compound  symmetry  case  method  result
(0 0 1) Cl2DyLaO2 surface  Pmma, #51  -  r2SCAN+rVV10  E_surf 0.37 J/m2
LuGe7Te2  P-3m1  (0001) surface  DFT-r2SCAN  work function Φ 5.55 eV